Computed values

1. Zr2VFe3 (R-3m), spins parallel: BLYP theoretical bandgap 0.00 eV
2. monoclinic C12H20CoN2O12 (C2/m): HSE06 hybrid DFT theoretical bandgap 3.23 eV
3. rhombohedral B2PAs (R3m), ε_biax = +1.2% in the (10-10) plane: WC effective mass of electrons 0.30 m₀
4. monoclinic NbTi2Te6 (C2/m): rVV10 cell volume per atom 28.7 Å³/atom